compound & case & functional & remark & activation barrier from the adsorbed reactant [eV] \\
\hline
reaction Rh(acac)(cod)* → Rh(cyclo[CH2CH2CHCHCH2CHCHCH])(acac)* + H* on Rh(211) precovered with 11.2 B per nm² & 1.78 nm² cell, acac: acetylacetonate, cod: 1,5-cyclooctadiene & rev-vdW-DF2 & this method missed its lab check on clean surfaces' barriers; the surface itself rearranges; the barrier may be far too high, as the path may not begin at the reactant's lowest pose & 0.86 \\